Ge₁₆SnSe₁₅ (#8)
functional: r2SCAN+rVV10
lattice parameter along the a axis: 9.074 Å
b lattice parameter: 15.23 Å
unit-cell parameter c: 11.03 Å

ScAgZn₂ (#225), Lu_Sc defect, 1 out of 8
functional: r2SCAN
lattice parameter along the a axis: 6.417 Å
⟨d⟩ from the doped site to its 8 NNs: 2.825 Å
per-atom volume change ΔV/V_0: 0.845 %

Hf₃Ta₂S₂Se₈ (#1), Br_Se defect (site 1 of 8), 1 out of 16
functional: r2SCAN+D3(BJ)
lattice parameter along the a axis: 3.618 Å
b lattice parameter: 8.900 Å
unit-cell parameter c: 11.39 Å
⟨d⟩ from the doped site to its 3 NNs: 2.823 Å
per-atom volume change ΔV/V_0: 1.213 %

Mg₄Zn₃ (#148)
functional: r2SCAN
lattice parameter along the a axis: 12.35 Å
unit-cell parameter c: 5.745 Å

CuBS2 (I-42d), Pb substituting for Cu, 10% Pb
functional: r2SCAN
lattice parameter along the a axis: 5.104 Å
unit-cell parameter c: 8.960 Å
⟨d⟩ from the doped site to its 4 NNs: 2.681 Å
per-atom volume change ΔV/V_0: 3.784 %

Ba₃SrPt (#166)
functional: PBEsol
lattice parameter along the a axis: 8.779 Å
unit-cell parameter c: 10.74 Å

CuSO₄ (#112)
functional: PBEsol
lattice parameter along the a axis: 4.695 Å
unit-cell parameter c: 7.171 Å

La₂GaSi₃ (#69), K_La defect (next to 4 Ga and 8 Si), 25% K-doped
functional: r2SCAN
lattice parameter along the a axis: 8.188 Å
b lattice parameter: 9.177 Å
unit-cell parameter c: 14.36 Å
⟨d⟩ from the doped site to its 12 NNs: 3.320 Å
per-atom volume change ΔV/V_0: 1.690 %

AgSnSiGeTe₄ (#10)
functional: r2SCAN
lattice parameter along the a axis: 7.269 Å
b lattice parameter: 4.207 Å
unit-cell parameter c: 7.369 Å
ρ: 6.538 g/cm3
nearest-neighbor distance averaged over all atoms: 2.932 Å
avg. distance from Ge to its 6 NNs: 2.982 Å

pyrochlore In₂Ge₂O₇, Br_O defect (4-fold site), 1 out of 28
functional: r2SCAN
lattice parameter along the a axis: 9.967 Å
⟨d⟩ from the doped site to its 4 NNs: 2.527 Å
per-atom volume change ΔV/V_0: 7.189 %

K₂Li₂SnTe₄ (#42)
functional: PBEsol
lattice parameter along the a axis: 12.17 Å
b lattice parameter: 12.26 Å
unit-cell parameter c: 7.396 Å
ρ: 4.340 g/cm3
nearest-neighbor distance averaged over all atoms: 2.934 Å
shortest interatomic distance: 2.746 Å

LaAu₂Ge₂ (#129)
functional: r2SCAN
lattice parameter along the a axis: 4.497 Å
unit-cell parameter c: 10.42 Å

Sr₂FeAsO₆ (#87), Co_Fe defect, 1 out of 4
functional: PBEsol
remark: not the ground state
lattice parameter along the a axis: 5.409 Å
unit-cell parameter c: 7.722 Å
⟨d⟩ from the doped site to its 6 NNs: 2.003 Å
per-atom volume change ΔV/V_0: -0.416 %

Si₆CGe₅ (#5), B_Si defect (site 2 of 3), 1 out of 24
functional: r2SCAN
lattice parameter along the a axis: 11.84 Å
b lattice parameter: 5.317 Å
unit-cell parameter c: 7.492 Å
⟨d_NN⟩ at the dopant site: 1.733 Å
per-atom volume change ΔV/V_0: -1.656 %

LaMnSiN (P4/nmm), Zn substituting for Mn, 1 in 8
functional: r2SCAN
lattice parameter along the a axis: 3.837 Å
unit-cell parameter c: 8.681 Å
⟨d⟩ from the doped site to its 4 NNs: 2.467 Å
per-atom volume change ΔV/V_0: 0.267 %

In₆Se₅S (#156), Ga_In defect (site 2 of 6), 1 out of 18
functional: r2SCAN+D3(BJ)
lattice parameter along the a axis: 3.984 Å
unit-cell parameter c: 25.07 Å
⟨d⟩ from the doped site to its 4 NNs: 2.513 Å
per-atom volume change ΔV/V_0: -0.959 %

Ta₄CoP (#124)
functional: r2SCAN
lattice parameter along the a axis: 6.111 Å
unit-cell parameter c: 4.964 Å
ρ: 14.58 g/cm3
nearest-neighbor distance averaged over all atoms: 2.536 Å
shortest interatomic distance: 2.482 Å

α-AgGaO₂, Al_Ag defect, 1 out of 7
functional: r2SCAN
lattice parameter along the a axis: 2.983 Å
unit-cell parameter c: 18.58 Å
⟨d⟩ from the doped site to its 2 NNs: 1.900 Å
per-atom volume change ΔV/V_0: -0.299 %

NbVO5 (Pnma), Mn substituting for V, 1 in 4
functional: r2SCAN
lattice parameter along the a axis: 11.86 Å
b lattice parameter: 5.551 Å
unit-cell parameter c: 6.962 Å
⟨d⟩ from the doped site to its 4 NNs: 1.675 Å
per-atom volume change ΔV/V_0: -0.772 %

Pt₂S₃Se, free-standing 2D crystal
functional: r2SCAN
lattice parameter along the a axis: 3.576 Å
b lattice parameter: 12.39 Å
z_max − z_min of the atomic positions: 2.870 Å

beta-CaB₂H₈ (#84), Sr_Ca defect, 1 out of 4
functional: r2SCAN
lattice parameter along the a axis: 6.716 Å
unit-cell parameter c: 4.438 Å
⟨d⟩ from the doped site to its 20 NNs: 2.733 Å
per-atom volume change ΔV/V_0: 3.352 %

Nb₂CuCS₂ (#156), Ta_Nb defect (3-fold site), 1 out of 8
functional: r2SCAN
lattice parameter along the a axis: 3.360 Å
unit-cell parameter c: 9.002 Å
⟨d⟩ from the doped site to its 3 NNs: 2.203 Å
per-atom volume change ΔV/V_0: -0.092 %

TiGaAl (#141), Nb_Ti defect, 1 out of 8
functional: r2SCAN
lattice parameter along the a axis: 3.939 Å
unit-cell parameter c: 24.18 Å
⟨d⟩ from the doped site to its 12 NNs: 2.839 Å
per-atom volume change ΔV/V_0: 0.347 %

LaZrNi₂Ge₂ (#164)
functional: r2SCAN
lattice parameter along the a axis: 4.188 Å
unit-cell parameter c: 7.260 Å
ρ: 7.418 g/cm3
nearest-neighbor distance averaged over all atoms: 2.610 Å
shortest interatomic distance: 2.433 Å

MnCo₂Sn (#123), Ge_Sn defect, 25% Ge-doped
functional: PBEsol
lattice parameter along the a axis: 4.026 Å
unit-cell parameter c: 3.098 Å
⟨d⟩ from the doped site to its 14 NNs: 2.665 Å
per-atom volume change ΔV/V_0: -2.992 %

RbCrSnSe4 (Pm), In substituting for Sn, 1 in 4
functional: r2SCAN
lattice parameter along the a axis: 6.541 Å
b lattice parameter: 3.821 Å
unit-cell parameter c: 8.580 Å
⟨d⟩ from the doped site to its 6 NNs: 2.744 Å
per-atom volume change ΔV/V_0: -0.247 %

KHSeO₃ (#2)
functional: HSE06
lattice parameter along the a axis: 5.157 Å
b lattice parameter: 5.772 Å
unit-cell parameter c: 6.768 Å

CdHg₃Zn₂Te₆ (#6), Bi_Te defect (site 3 of 6), 1 out of 12
functional: r2SCAN
lattice parameter along the a axis: 7.920 Å
b lattice parameter: 4.473 Å
unit-cell parameter c: 11.21 Å
⟨d⟩ from the doped site to its 4 NNs: 2.784 Å
per-atom volume change ΔV/V_0: 0.359 %

A15 Nb₃Pt, Pd_Nb defect, 1 out of 24
functional: r2SCAN
lattice parameter along the a axis: 5.161 Å
⟨d⟩ from the doped site to its 14 NNs: 2.993 Å
per-atom volume change ΔV/V_0: -0.594 %

MgSnP, film with its surfaces parallel to the (100) planes, thickness ≈ 9 Å, indices referred to the ordered cell
functional: PBEsol
lattice parameter along the a axis: 4.375 Å
b lattice parameter: 8.147 Å
nearest-neighbor distance averaged over all atoms: 2.496 Å
z_max − z_min of the atomic positions: 6.867 Å

TaVSi (#129)
functional: r2SCAN
lattice parameter along the a axis: 3.535 Å
unit-cell parameter c: 6.967 Å
ρ: 9.916 g/cm3
nearest-neighbor distance averaged over all atoms: 2.540 Å
shortest interatomic distance: 2.500 Å

Be2C (Fm-3m)
functional: HSE06
lattice parameter along the a axis: 4.306 Å
ρ: 2.499 g/cm3
nearest-neighbor distance averaged over all atoms: 1.865 Å
avg. distance from Be to its 4 NNs: 1.865 Å
lab value: a = 4.339 Å (cubic), density 2.4 g/cm³